Stillinger-Weber (force field) predicts that a sheet of WSeTe has an average in-plane Young's modulus Y_2D of 102.2 N/m. rev-vdW-DF2 predicts that a nanosheet of HfS2 has an average in-plane Young's modulus Y_2D of 82.90 N/m. MACE-MPA-0 (machine-learned potential) predicts that a nanosheet of ZnIn2O4 has an average in-plane Young's modulus Y_2D of 132.7 N/m. r2SCAN meta-GGA predicts that a sheet of AsTeCl has an average in-plane Young's modulus Y_2D of 44.88 N/m. MACE-MPA-0 (machine-learned potential) predicts that a sheet of ThNI has an average in-plane Young's modulus Y_2D of 123.7 N/m. PET-OMAD-S (machine-learned potential) predicts that a nanosheet of BiSbSeTe2 has an average in-plane Young's modulus Y_2D of 43.12 N/m. PET-OMat-S (machine-learned potential) predicts that a nanosheet of AlB3N2P2 has an average in-plane Young's modulus Y_2D of 169.1 N/m. DFT-LDA predicts that a nanosheet of YTeCl has an average in-plane Young's modulus Y_2D of 36.27 N/m.